DFT results

Within DFT-HSE06, the (110) surface of Fe2Co3Pt5 (space group P4/mmm) (5.7 Å film) (remark: doubtful: it includes the strain energy of another functional's geometry) is found to have an E_surf of 1.92 J/m2.
A nanosheet of ordered InSe₀.₅S₀.₅ (space group P6₃mc, hexagonal) (2-layer slab) was studied in r²SCAN+D3(BJ), where its electron effective mass equals 0.21 m_e.